Calculated properties

Crystal, Symmetry, Case, Functional, Remark, Result
post-aragonite BaCO3, -, -, TASK, -, calculated smallest direct gap 6.282 eV
Ba4ZrSn2RuO12, "R-3m, no. 166", -, MACE-MPA-0+D3(BJ) (machine-learned potential), -, lowest optical phonon at the zone centre (negative if imaginary) -83.55 cm⁻¹
In4Al2P5As, "P3m1, no. 156", -1.6% biaxial strain parallel to (0001), HSE06, -, "calculated smallest direct gap 1.550 eV; hole mass (harmonic mean over directions) 0.283 m_e; energy relative to the unstrained cell 6.220 meV/atom; mean in-plane stress, positive in tension -2.608 GPa"
Zn2SSe, "R3m, no. 160", under an applied pressure of 1.5 GPa, GLLB-SC, -, mean electron mass 0.16 m_e
Zr4IrRh3As4, P-43m, -, PBEsol, without LO-TO splitting, top optical phonon 249 cm-1
HfScCu2Si2, "P21/m, no. 11", +2.4% biaxial strain parallel to (100), r²SCAN, -, longest distance from Cu to its first shell of neighbours 3.058 Å; strain normal to the (100) plane -1.551 %
Mg2GaSbN4, Pm, -, PBEsol, -, energy relative to the Pmn21 order 65.05 meV/atom
δ-Pd2Al3, P-3m1, -, PBEsol, -, bulk modulus 140 GPa
Mn2Fe3Ga4, "P-3m1, no. 164", under an applied pressure of 12 GPa, rVV10, doubtful, volume 12.1 Å³/atom
Cu8Ag3, "C2/m, no. 12", -, r²SCAN, -, energy of formation 0.10 eV/atom
MnHfF6, "Fm-3m, no. 225", moments at tetrahedral angles, PBEsol, -, mean distance to the nearest neighbour 2.003 Å
MnAuZn6, "P4/mmm, no. 123", (110)-layered antiferromagnetic order, MS0, doubtful: it includes the strain energy of another functional's geometry, energy relative to the ferromagnetic start -17.34 meV per Mn atom
MgCd4Se5, "I-4, no. 82", -, PBEsol, -, lowest optical phonon at the zone centre (negative if imaginary) 45.35 cm⁻¹
ZrSe3, "Cmcm, no. 63", -3% biaxial strain parallel to (010), LDA, -, density of states within about 0.2 eV of the Fermi level 0.129 states/eV per atom
WCu8, I4/mmm, -, r²SCAN, -, density of states within about 0.2 eV of the Fermi level 0.441 states/eV per atom
YSc3Ru6Ni2, "R3m, no. 160", -, PET-OMat-S (machine-learned potential), -, volume 16.1 Å³/atom
Hf2S2TeSe, "Imm2, no. 44", -, HSE06, doubtful, calculated smallest direct gap 0.232 eV
Pt3ZrTeSe7, P3m1, -1.5% uniaxial strain along [11-20], GFN1-xTB (tight binding), -, density of states within about 0.4 eV of the Fermi level 0.517 states/eV per atom
ScBiS, "P4/nmm, no. 129", -, LDA, "doubtful: the k-mesh, or the interpolation on it, may be too coarse", density of states within about 0.2 eV of the Fermi level 0.128 states/eV per atom
Cu2TeS, "Cmc21, no. 36", -, MACE-MPA-0 (machine-learned potential), without LO-TO splitting, top optical phonon 281 cm-1
MgIrNiIn, F-43m, -, PET-OMat-S (machine-learned potential), -, volume 15.6 Å³/atom
Rh3GaC, Pm-3m, -, r²SCAN, -, energy of formation -0.15 eV/atom
Cd3Hg5O8, "P1, no. 1", under an applied pressure of 2 GPa, HSE06+D3(BJ), -, calculated smallest direct gap 1.572 eV
Zr2Nb4FeAs2, "Amm2, no. 38", -, MS0, -, density of states within about 0.2 eV of the Fermi level 0.471 states/eV per atom